Simulation summary

r²SCAN gives FeB-type TiSi (Pnma) (+1% biaxial strain in the (001) plane) a lowest optical phonon at the zone centre (negative if imaginary) of 174.1 cm⁻¹.

r²SCAN predicts that LaMo5 (P4/mmm) (remark: without LO-TO splitting) has a highest zone-center phonon frequency of 249 cm-1.

HSE06 gives InScCu2O2Te2 (P4mm) (at 10 GPa) a volume of 15.8 Å³/atom.

r²SCAN gives Si3CSn2 (Imm2) a formation energy of 0.50 eV/atom.

PBEsol predicts that Zr2Pt2PbSi (R3m) has an elastic constant C13 of 101.4 GPa, an elastic constant C33 of 242.2 GPa, an elastic constant C44 of 59.35 GPa, a Poisson's ratio (Hill average) of 0.315, a longitudinal speed of sound in a polycrystal of 4.603 km/s and a transverse speed of sound in a polycrystal of 2.390 km/s.

PBEsol predicts that BaLaPd2P2 (P-3m1) (at 1.5 GPa) has a density of states within about 0.2 eV of the Fermi level of 0.262 states/eV per atom.

LDA gives Ag3AlB8 (P6/mmm) a volume of 9.5 Å³/atom.

PBEsol predicts that ZnGaAlS3O (P1) has a mean electron effective mass of 0.26 m_e.

GFN1-xTB (tight binding) gives SnGe4 (R3m) a volume of 25.9 Å³/atom.

r²SCAN predicts that AgAuCuSbSe4 (P222) (remark: without LO-TO splitting) has a highest zone-center phonon frequency of 174 cm-1.

HSE06 gives Rb2VCl3F (Immm) (+1.6% uniaxial strain along [001]) (remark: not the ground state) a calculated band gap of 3.23 eV.

AM05 predicts that Mn2Co3Al (Cmmm) has a density of states within about 0.2 eV of the Fermi level of 0.494 states/eV per atom, a spin polarisation near the Fermi level of 85.38 % and a largest spin moment on one atom of 2.699 μB.